Calculations on the recoil ejection of Cu from the surface of pristine Cu(111) after an uptake of 6.1 F atoms nm⁻² (Cu launched straight out along the surface normal, E_recoil = 5.739 eV, 9×Cu-Cu + 1×Cu-F bonds, 1.44 Å under the highest atom, A = 0.66 nm², T = 0 K, one run) with r2SCAN molecular dynamics (remark: may be off, as the trajectory didn't conserve energy well) yield an instantaneous E_k of Cu in the surface-normal direction at 123.64 fs of 1.16 eV, an instantaneous E_k of Cu in the surface-normal direction at 149.79 fs of 0.83 eV and an instantaneous E_k of Cu in the surface-normal direction at 185.75 fs of 0.42 eV.